{"formula": "amorphous SiO₂ surface with an OH density of 4.1 nm⁻²", "case": "reaction BuPO3H2 → O2P(OH)Bu* + H* (by O-H scission, opening one of the surface's Si-O bonds; BuPO3H2 = butylphosphonic acid), surface cell area 1.45 nm², p = 10 Pa", "xc": "transition-state theory on HSE06-D3(BJ)//r²SCAN+rVV10", "remark": "r2SCAN+rVV10 missed its lab check on sticking probabilities; an unconfirmed saddle; one patch of a glass that a learned potential made; the product can fall back, so it assumes a further step that takes 1 s; the slab has a lower form; with estimated vibrations", "log10(net TOF / s⁻¹) at 150 °C, without competing reactions": -2.8, "log10(net TOF / s⁻¹) at 250 °C, without competing reactions": -3.2, "log10(net TOF / s⁻¹) at 350 °C, without competing reactions": -5.4, "log10(net TOF / s⁻¹) at 450 °C, without competing reactions": -7.0}